First-principles data

- InGaZnO4 [P2/m], Cr substitutional on Ga, Ga and Zn ordered in rows, charge +2, spin 1/2, about Cs symmetry, nucleus: In with 6 O at 2.14 to 2.40 Å, 3.61 Å from the atom with the most spin: DD-PBE0 on HSE06 geometries (remark: the isotropic part lacks core polarization) indium-115 isotropic HFC constant 14.3 MHz, anisotropic ¹¹⁵In hyperfine interaction constant b (A∥ = a + 2b) 0.25 MHz
- bixbyite In2O3 [Ia-3], Sc substitutional on In, charge +1, spin 1/2, on the In site with 6 O at a mean 2.19 Å, about C1 symmetry, nucleus: In with 6 O at 2.13 to 2.30 Å, 4.87 Å from the atom with the most spin: PBEsol on HSE06 geometries (remark: the isotropic part lacks core polarization) indium-115 isotropic HFC constant -64.2 MHz, anisotropic ¹¹⁵In hyperfine interaction constant b (A∥ = a + 2b) 2.24 MHz